## Ag1 Cl6 In1 Rb2 (space group R$\bar{3}$, rhombohedral)
HSE06 hybrid DFT results
calculated E$_{g}$: 2.61 eV

## As1 Cs1 P2 Se7 (space group C2, monoclinic)
HSE06 hybrid DFT results
calculated E$_{g}$: 1.99 eV

## CuCNH2S2 (space group P212121)
HSE06 hybrid DFT results
calculated E$_{g}$: 2.74 eV

## S1 Sb2 (space group P$\bar{3}$m1, trigonal)
HSE06 hybrid DFT results
calculated E$_{g}$: 0.00 eV

## Be2 F6 Na1 Tl1 (space group C2/c, monoclinic)
r2SCAN meta-GGA results
calculated E$_{g}$: 5.76 eV

## C6H14N4O6 (space group P21/c)
HSE06 hybrid DFT results
calculated E$_{g}$: 4.71 eV

## Ag1 Cu1 F4 (space group I4/mcm, tetragonal)
HSE06 hybrid DFT results
calculated E$_{g}$: 1.15 eV

## C26H18N4 (space group P-1)
HSE06 hybrid DFT results
calculated E$_{g}$: 1.13 eV

## TiNb4Te8 (space group P63/mmc)
HSE06 hybrid DFT results
calculated E$_{g}$: 0.00 eV

## Ag1 Cl6 K2 La1 (space group P2$_{1}$/c, monoclinic)
HSE06 hybrid DFT results
calculated E$_{g}$: 5.11 eV

## Mn4ZnC2As (space group P-6m2)
r2SCAN meta-GGA results
calculated E$_{g}$: 0.00 eV

## Pd1 S4 Sn1 (space group C2/m, monoclinic)
HSE06 hybrid DFT results
calculated E$_{g}$: 1.13 eV

## Pd1 Pt2 Te2 (space group P$\bar{1}$, triclinic)
r2SCAN meta-GGA results
calculated E$_{g}$: 0.00 eV

## NiAs-type magnesium telluride (space group P6$_{3}$/mmc, hexagonal)
GW (G₀W₀@r²SCAN) results
calculated E$_{g}$: 2.08 eV
experiment: MgTe (zincblende, F-43m): band gap = 3.4 eV (direct, low temperature)

## Au3 Ba4 (space group R$\bar{3}$m, rhombohedral)
r2SCAN meta-GGA results
calculated E$_{g}$: 0.00 eV

## Ag2 Br6 U1 (space group R$\bar{3}$, rhombohedral)
HSE06 hybrid DFT results
calculated E$_{g}$: 2.79 eV

## C$_{2}$H$_{6}$Te$_{2}$ (space group C2/c, monoclinic)
r²SCAN+rVV10 results
calculated E$_{g}$: 1.58 eV

## Mg(CH$_{2}$N$_{5}$)$_{2}$·4H$_{2}$O (space group P$\bar{1}$, triclinic)
HSE06 hybrid DFT results
calculated E$_{g}$: 5.34 eV

## double perovskite Cs$_{2}$AgAsCl$_{6}$
HSE06 hybrid DFT results
calculated E$_{g}$: 2.06 eV

## Cl2 Ge1 La6 S3 (space group C2/m, monoclinic)
HSE06 hybrid DFT results
calculated E$_{g}$: 0.00 eV

## Rb3CrS3 (space group P-1)
r²SCAN+rVV10 results
calculated E$_{g}$: 0.67 eV

## BaSrPuO6 (space group P312)
HSE06 hybrid DFT results
calculated E$_{g}$: 2.42 eV

## B2 K3 O12 Ta3 (space group P$\bar{6}$2m, hexagonal)
HSE06 hybrid DFT results
calculated E$_{g}$: 4.23 eV
experiment: band gap = 4.0 eV (powder, polymerisable complex gel synthesis)

## SrCaSe2 (space group P63/mmc)
HSE06 hybrid DFT results
calculated E$_{g}$: 2.78 eV